Within r2SCAN, C migration by the vacancy mechanism in wurtzite BeO [P63mc] (path: the lowest for long-range travel within one plane, on O's site, paired with a vacancy of O, charge -2) (remark: a rival form or path lies close; not checked against measurements) is found to have a migration volume ΔVm = ∂Em/∂P of 6.2 Å³, a ∂Em/∂ε_biax in the (001) plane, tensile strain positive of -160 meV/%, a smallest signed change in migration barrier per unit tensile strain over all orientations, uniaxial stress along [100] of -146 meV/% and an upper limit over orientations of the slope of hopping barrier versus tensile strain, uniaxial loading along [100] of 3 meV/%.